Calculated properties

## AuMoV2 (space group P4/nmm)
r2SCAN meta-GGA results
magnitude of C_Q(Au): 149 MHz
position of the highest-frequency peak in the gold NQR spectrum: 74.3 MHz

## BaIr2In9 (space group P6/mmm)
r2SCAN meta-GGA results
magnitude of C_Q(Ir): 19.8 MHz
position of the highest-frequency peak in the iridium NQR spectrum: 9.89 MHz

## Al4Au4La (space group P42/nmc)
r2SCAN meta-GGA results
magnitude of C_Q(Au): 197 MHz
position of the highest-frequency peak in the gold NQR spectrum: 102 MHz

## Zn8Au2Pd (space group Imm2)
r2SCAN meta-GGA results
magnitude of C_Q(Au): 157 MHz
position of the highest-frequency peak in the gold NQR spectrum: 90.2 MHz

## IrNi2Ba (space group R-3m)
r2SCAN meta-GGA results
magnitude of C_Q(Ni): 1.88 MHz
position of the highest-frequency peak in the nickel NQR spectrum: 0.940 MHz
EFG V_zz (Ir): 17.0 ×10²¹ V/m²
EFG asymmetry (Ir): 0.00
magnitude of C_Q(Ir): 336 MHz
position of the highest-frequency peak in the iridium NQR spectrum: 168 MHz

## Ir2Ni8Cr (space group C2/m)
r2SCAN meta-GGA results
magnitude of C_Q(Ir): 32.3 MHz
position of the highest-frequency peak in the iridium NQR spectrum: 16.3 MHz

## IrYbSr2O6 (space group P21/c)
r2SCAN meta-GGA results
magnitude of C_Q(Ir): 229 MHz
position of the highest-frequency peak in the iridium NQR spectrum: 119 MHz

## SrIrAl (space group Pbcm)
r2SCAN meta-GGA results
magnitude of C_Q(Ir): 334 MHz
position of the highest-frequency peak in the iridium NQR spectrum: 168 MHz

## AuAgY (space group Cmcm)
r2SCAN meta-GGA results
magnitude of C_Q(Au): 181 MHz
position of the highest-frequency peak in the gold NQR spectrum: 93.3 MHz

## Al2Au2La (space group I4/mmm)
r2SCAN meta-GGA results
magnitude of C_Q(Au): 54.7 MHz
position of the highest-frequency peak in the gold NQR spectrum: 27.4 MHz

## OsRbCl2F6 (space group Pmmn)
r2SCAN+rVV10 results
magnitude of C_Q(Os): 31.7 MHz
position of the highest-frequency peak in the osmium NQR spectrum: 18.0 MHz

## CuIrHf (space group Cmcm)
r2SCAN meta-GGA results
magnitude of C_Q(Ir): 184 MHz
position of the highest-frequency peak in the iridium NQR spectrum: 92.0 MHz

## ZnAu2Na2 (space group Immm)
r2SCAN meta-GGA results
magnitude of C_Q(Au): 451 MHz
position of the highest-frequency peak in the gold NQR spectrum: 242 MHz

## NbRuRhIr (space group Pmmm)
r2SCAN meta-GGA results
magnitude of C_Q(Ir): 73.7 MHz
position of the highest-frequency peak in the iridium NQR spectrum: 37.1 MHz

## HgRbGeSe3 (space group C2/m)
r2SCAN+rVV10 results
magnitude of C_Q(Hg): 610 MHz
position of the highest-frequency peak in the mercury NQR spectrum: 307 MHz

## Au2CoLa5 (space group Pbam)
r2SCAN meta-GGA results
magnitude of C_Q(Au): 359 MHz
position of the highest-frequency peak in the gold NQR spectrum: 190 MHz

## Pt7TiGe2 (space group I4/mmm)
r2SCAN meta-GGA results
magnitude of C_Q(Ge): 0.985 MHz
position of the highest-frequency peak in the germanium NQR spectrum: 0.164 MHz

## FrYHgSe3 (space group Cmcm)
r2SCAN+rVV10 results
magnitude of C_Q(Hg): 175 MHz
position of the highest-frequency peak in the mercury NQR spectrum: 88.4 MHz

## Zn7AuCa2 (space group P-4m2)
r2SCAN meta-GGA results
magnitude of C_Q(Au): 77.3 MHz
position of the highest-frequency peak in the gold NQR spectrum: 38.7 MHz

## Pt3IrZr2Si4 (space group P-4m2)
r2SCAN meta-GGA results
magnitude of C_Q(Ir): 297 MHz
position of the highest-frequency peak in the iridium NQR spectrum: 149 MHz

## Ir4MgSi6 (space group I-42m)
r2SCAN meta-GGA results
magnitude of C_Q(Ir): 100 MHz
position of the highest-frequency peak in the iridium NQR spectrum: 54.1 MHz

## Pt2NbTi (space group P4/mmm)
r2SCAN meta-GGA results
magnitude of C_Q(Ti): 0.373 MHz
position of the highest-frequency peak in the titanium NQR spectrum: 0.080 MHz
EFG V_zz (Nb): 0.88 ×10²¹ V/m²

## Pd4AuZn3 (space group P4/mmm)
r2SCAN meta-GGA results
magnitude of C_Q(Au): 128 MHz
position of the highest-frequency peak in the gold NQR spectrum: 64.1 MHz

## Ti2HgSrO6 (space group C2/c)
r2SCAN meta-GGA results
magnitude of C_Q(Hg): 490 MHz
position of the highest-frequency peak in the mercury NQR spectrum: 246 MHz